Simulation summary

We ran r²SCAN+rVV10 on a free-standing (110) film of 8 cation layers cut from tetragonal (P42/nmc) Hf0.5Zr0.5O2 (indexed on a 3.6 × 3.6 × 5.2 Å cell, Hf and Zr in alternate planes, with 2 × (O replaced by 2 F) on each face per 26 Å² cell) (remark: not checked against measurements; it may have no barrier to the lower form; only metastable) and found that its average bond distance in metal layer 1 counting from the face with the higher vacuum energy is 2.095 Å, its average bond distance in metal layer 2 counting from the face with the higher vacuum energy is 2.138 Å, its average bond distance in metal layer 3 counting from the face with the higher vacuum energy is 2.130 Å, its average bond distance in metal layer 4 counting from the face with the higher vacuum energy is 2.131 Å, its average bond distance in metal layer 5 counting from the face with the higher vacuum energy is 2.150 Å and its average bond distance in metal layer 6 counting from the face with the higher vacuum energy is 2.150 Å.